First-principles data

We ran DFT (r2SCAN) on the hexagonal close-packed Ni(10-10) surface (t$_{film}$ = 8.6 Å) and found that its net moment is 0.75 μB per atom.

When PdPtFe$_2$ (Pmmm) is calculated with DFT (PBEsol), the net moment is 1.62 μB per atom.

When CoNiCu (Imm2) is calculated with revPBE, the net moment is 0.77 μB per atom.

We ran RPBE on a (111) surface slab of Zr (~10 Å thick, outermost Zr replaced by Ti) and found that its net moment is 0.59 μB per atom.

When L12 PtNi$_3$ is calculated with DFT-LDA, the net moment is 0.60 μB per atom. In experiments on it, the saturation moment per atom is 0.415 μB (Cu3Au type, 0 K, ordered state).

When the Cu$_2$Co(0001) surface (P-3m1) (t$_{film}$ = 6.3 Å) is calculated with DFT (PBE), the net moment is 0.52 μB per atom.

We ran DFT (PBE) on the HgMn$_2$S$_3$(100) surface (Imm2) (t$_{film}$ = 6.1 Å) and found that its net moment is 1.65 μB per atom.

We ran LDA+U on NiDySb (F-43m) and found that its net moment is 1.66 μB per atom.

When CoFeCdSb$_2$P$_6$O$_{24}$ (R3) is calculated with DFT (PBE) (remark: doubtful), the net moment is 0.26 μB per atom.

We ran RPBE on the NiFeB$_2$(010) surface (Amm2) (t$_{film}$ = 7.1 Å) and found that its net moment is 0.35 μB per atom.

We ran PBE+D3(BJ) on VAlSe$_4$ (P2/m) and found that its net moment is 0.06 μB per atom.

When an ultrathin sheet of VInSe$_4$ (P2/m) (layer count 1) is calculated with DFT-LDA, the net moment is 0.00 μB per atom.

We ran DFT (PBEsol) on Ni$_2$Co$_3$ (C2/m) and found that its net moment is 1.27 μB per atom. In the lab, Co0.6Ni0.4 (alloy, Fm-3m) shows a saturation moment per atom of 1.33 μB.

We ran DFT (PBE) on Ni$_4$Mn$_4$Co$_4$Cu$_3$Fe (I4mm) and found that its net moment is 1.32 μB per atom.

When WHfMoReSe8 (Pmm2) is calculated with PBE+D3(BJ), the net moment is 0.01 μB per atom.

When AlMnY (P4/nmm) is calculated with DFT (PBEsol), the net moment is 0.79 μB per atom.